Ga2Hg2O5 (R3m, No. 160) / DFT (PBEsol) / bulk modulus B0 141 GPa
Zn2NaK3Se4 (Cm, No. 8) / PET-MAD-S 1.6 (machine-learned potential) / bulk modulus B0 24 GPa
AgNb2 (P4/nmm, No. 129) / MACE-MPA-0 (machine-learned potential) / bulk modulus B0 123 GPa
Zn2Mg4S4TeSe (Cm, No. 8) / PET-OMAD-S+D3(BJ) (machine-learned potential) / bulk modulus B0 59 GPa